Q: What does HSE06 ΔSCF on r²SCAN+rVV10 geometries give for a surface Al atom (bonded to 3 N, and to O of the adsorbate; level with the adsorbate-free surface's top heavy atom; one of 5 alike) beside reacted W(CO)6 (split into C6O5W (on Al and N) and O (on Al)) on pristine AlN (10-10) facet (surface coverage 1.08 nm⁻²) (remark: its lab check passed, but had no case like this; other products may be lower)?
A: The Al 2p3/2 binding energy shift relative to the substrate peak is 0.63 eV.